compound & case & functional & remark & defect charge q stable over the whole Al$_{0.25}$Ga$_{0.75}$N bandgap [e] \\
\hline
N vacancy plus Cl close to the interface between Si$_3$N$_4$ and a polar face of Al$_{0.25}$Ga$_{0.75}$N & interface 1: metal-face Al$_{0.25}$Ga$_{0.75}$N(0001)/Si$_3$N$_4$, 1.4 Å into Al$_{0.25}$Ga$_{0.75}$N & HSE06 & one site in one model; shallow levels aren't counted & 2 \\